{"formula": "layered hexagonal AlN co-doped with 16.7 cat% Ca and 16.7 cat% Ti, held flat", "case": "epitaxial constraint: wurtzite-phase (0001), biaxial strain -1%, single quasirandom configuration, Al32Ca8Ti8N48", "xc": "GGA-PBEsol", "remark": "not checked against measurements", "total energy relative to the wurtzite-structure film [meV per formula unit]": 356.5}
{"formula": "layered hexagonal AlN co-doped with 8.33 cat% Mg and 8.33 cat% Ti, held flat", "case": "epitaxial constraint: wurtzite-phase (0001), biaxial strain +1%, single quasirandom configuration, Al40Mg4Ti4N48", "xc": "r²SCAN", "remark": "not checked against measurements", "total energy relative to the wurtzite-structure film [meV per formula unit]": 256.1}
{"formula": "layered hexagonal (held flat) AlN with Zn on 16.7% of the cation sites and Hf on 16.7% of the cation sites", "case": "clamped to the wurtzite phase's (0001) plane at +3% biaxial strain, one quasi-random Al32Zn8Hf8N48 cell", "xc": "r²SCAN", "remark": "not checked against measurements", "total energy relative to the wurtzite-structure film [meV per formula unit]": 155.2}
{"formula": "layered hexagonal AlN co-doped with 16.7 cat% Zn and 16.7 cat% Zr, held flat", "case": "epitaxial constraint: wurtzite-phase (0001), biaxial strain -3%, single quasirandom configuration, Al32Zn8Zr8N48", "xc": "r²SCAN", "remark": "not checked against measurements", "total energy relative to the wurtzite-structure film [meV per formula unit]": 502.5}